Computed values

compound	symmetry	system	theory	remark	result
cubic indium germanate	-	+0.75% (111) biaxial strain	PBEsol	doubtful	m_h* (harmonic average over directions) 1.827 mₑ
Cd6S2SeTe3	Cm, monoclinic	+1% (001) biaxial strain	AM05	-	m_h* (harmonic average over directions) 0.172 mₑ; strain energy E_s 0.999 meV atom⁻¹; half-trace of the in-plane stress tensor (compression negative) 0.524 GPa